First-principles data

Within DFT-PBEsol, rhombohedral Ba6La2Au3 in No. 166 is found to have a formation energy of -0.31 eV atom⁻¹. MgCd2TeS2 in I-4m2 was studied in DFT-r2SCAN, where its formation energy equals -0.97 eV atom⁻¹. hexagonal Mn2CuPSe in No. 187 was studied in DFT-r2SCAN, where its formation energy equals -0.50 eV atom⁻¹. Within DFT-PBE, C15 LaPt2 is found to have a formation energy of -1.07 eV atom⁻¹. orthorhombic CrMn2Fe2B5 in No. 63 was studied in DFT-PBE, where its formation energy equals -0.44 eV atom⁻¹. Within r2SCAN+U, monoclinic Mn3Fe2F12 in No. 3 is found to have a formation energy of -2.78 eV atom⁻¹. Within DFT-r2SCAN, Nb3P in I-4 is found to have a formation energy of -0.70 eV atom⁻¹. Within DFT-r2SCAN, monoclinic Sc2FeAlSi in No. 12 is found to have a formation energy of -0.48 eV atom⁻¹. triclinic AuIBr in No. 2 was studied in optB86b-vdW, where its formation energy equals -0.05 eV atom⁻¹. orthorhombic Cs2NiAuO4 in No. 38 was studied in r2SCAN+U, where its formation energy equals -1.10 eV atom⁻¹. Within DFT-PBE, orthorhombic PbVTe3 in No. 63 is found to have a formation energy of -0.17 eV atom⁻¹. Within DFT-r2SCAN, SnGe8Si in I-4m2 (no spin) is found to have a formation energy of 0.03 eV atom⁻¹.